Computed values

Q: What does r2SCAN+rVV10 give for RaTa$_2$Se$_4$ in Pbcm, orthorhombic?
A: The formation energy from the elements is -1.27 eV/atom.

Q: What does r2SCAN+rVV10 give for Cs$_3$BiSe$_4$ in P2$_1$/c, monoclinic?
A: The formation energy from the elements is -1.02 eV/atom.

Q: What does r2SCAN give for K$_3$NbO$_3$(O$_2$) in Pnma, orthorhombic?
A: The formation energy from the elements is -2.08 eV/atom.

Q: What does r2SCAN give for SnGeO$_3$ in R-3c, rhombohedral?
A: The formation energy from the elements is -1.67 eV/atom.

Q: What does HSE06 give for CsSc$_3$Ta$_2$W$_2$O$_{16}$ in C2/c, monoclinic?
A: The formation energy from the elements is -2.91 eV/atom.

Task: estimate the r2SCAN result for Hf$_2$RuTl$_2$ in I4/mmm, tetragonal.
Answer: formation energy from the elements -0.14 eV/atom

Q: What does r2SCAN give for AlTaN2 in P63mc?
A: The formation energy from the elements is -1.22 eV/atom.

Q: What does r2SCAN+U give for SrCa$_7$PbCu$_7$F$_{32}$ in P2, monoclinic?
A: The formation energy from the elements is -3.10 eV/atom.

Task: estimate the r2SCAN result for Lu$_{17}$HfZr$_7$Al$_{15}$C$_{32}$ in Cm, monoclinic.
Answer: formation energy from the elements -0.62 eV/atom

Task: estimate the HSE06 result for Na$_3$Li$_8$CuAl$_{12}$O$_{24}$ in P-3m1, trigonal.
Answer: formation energy from the elements -2.71 eV/atom

Q: What does r2SCAN give for Sc$_4$Ti$_2$C$_5$ in C2/m, monoclinic?
A: The formation energy from the elements is -0.70 eV/atom.

Q: What does r2SCAN+rVV10 give for CsAgI2 in P4/nmm?
A: The formation energy from the elements is -1.03 eV/atom.